Simulation summary

Task: estimate the r2SCAN result for jarlite-type Na2Sr7Al6F34.
Answer: bulk elastic modulus 74 GPa

Q: What does r2SCAN+rVV10 give for GaHCl2 in C2/c, No. 15?
A: The energy separation between the two highest valence bands is 0.00 eV.

Q: What does HSE06 give for C6H7BrN2O3Pb in P2_1/c, No. 14?
A: The calculated band gap is 3.06 eV.

Q: What does r2SCAN+rVV10 give for PmBiO2Br2 in P4mm?
A: The nearest-neighbour Bi–O distance is 2.31 Å, the nearest-neighbour Pm–O distance is 2.33 Å, the nearest-neighbour Pm–Br distance is 3.15 Å and the nearest-neighbour Bi–Br distance is 3.24 Å.

Task: estimate the r2SCAN result for La6AgIn5 in Cmmm.
Answer: real permittivity ε′ at 633 nm -1.6 and Im(ε) at 633 nm 19

As measured, CoMnO3 (ilmenite, R-3) has a saturation moment per atom of 0.144 μB (extrapolated to 0 K and infinite field).
Q: What does r2SCAN+U give for CoMnO3 in C2/m?
A: The net magnetic moment μ is 0.00 μ_B/atom.

Task: estimate the r2SCAN result for ordered YTa0.5Nb0.5Ge in P-4m2, No. 115 (remark: metallic, and in good metals electrons carry most of the heat).
Answer: B/G 1.83, speed of sound (longitudinal) 4.93 km/s, transverse sound velocity 2.77 km/s, average speed of sound 3.08 km/s, Debye temperature (Θ_D) 332 K and κ_L,min 0.76 W/m·K

Q: What does r2SCAN+rVV10 give for Ag3ThBr2Cl6 in C2/m, No. 12?
A: The calculated band gap is 0.00 eV.

Task: estimate the r2SCAN result for MgIr2Ga2 in P4/mbm.
Answer: mean atoms-in-molecules (AIM) basin volume for Mg 6.3 Å3, mean atoms-in-molecules (AIM) basin volume for Ir 22.7 Å3 and mean atoms-in-molecules (AIM) basin volume for Ga 12.3 Å3

Task: estimate the r2SCAN+U result for KPuSn2F8 in P-1, No. 2.
Answer: nearest-neighbour Sn–F distance 2.06 Å, nearest-neighbour Pu–F distance 2.22 Å and nearest-neighbour K–F distance 2.60 Å

Q: What does r2SCAN give for Hf3S in Cmcm, No. 63?
A: The nearest-neighbour Hf–S distance is 2.62 Å.

Task: estimate the r2SCAN result for BaAgCu2F8 in I-4.
Answer: net magnetic moment μ 0.08 μ_B/atom